With DFT (PBEsol), we obtain for Pd3 Ti1 Zn2 [P4/mmm] an ωp ∥ c of 5.483 eV, a bulk resistivity × MFP, directional mean of 11.41 10⁻¹⁶ Ω m², an in-plane ρ0 × λ (⊥ c) of 11.25 10⁻¹⁶ Ω m², a ρλ product along [001] of 11.75 10⁻¹⁶ Ω m², a Poisson's ratio (Voigt–Reuss–Hill average) of 0.338 and a polycrystalline longitudinal elastic wave velocity vl of 5.054 km/s.

With DFT (r2SCAN), we obtain for CaCd3Zn [I4mm] (remark: doubtful) an ωp ∥ c of 7.069 eV.

With DFT (r2SCAN), we obtain for Ca1 Hf1 Sb1 [P4/nmm] (remark: doubtful) an ωp ∥ c of 0.786 eV and a ρλ product along [001] of 489.7 10⁻¹⁶ Ω m².

Calculations on MoRhPt [I4mm] with DFT-LDA (remark: doubtful) yield an ωp ∥ c of 4.480 eV.

Calculations on ordered LuTe0.5S0.5 [R-3m] with DFT (PBEsol) (remark: doubtful) yield an ωp ∥ c of 1.324 eV and a ρλ product along [001] of 108.8 10⁻¹⁶ Ω m².

With DFT (PBEsol), we obtain for Ga1 Ge2 Mg1 Y1 [P3m1] (remark: doubtful) an ωp ∥ c of 2.278 eV.

With DFT (PBEsol), we obtain for Ni1 Rh2 [I4/mmm] (at the lattice parameters of IrRh2) an ωp ∥ c of 6.355 eV, a bulk resistivity × MFP, directional mean of 4.292 10⁻¹⁶ Ω m², an in-plane ρ0 × λ (⊥ c) of 4.074 10⁻¹⁶ Ω m² and a ρλ product along [001] of 4.808 10⁻¹⁶ Ω m².

Calculations on Ga3 Lu1 Zn1 [I4mm] with DFT (r2SCAN) (remark: doubtful) yield an ωp ∥ c of 3.261 eV.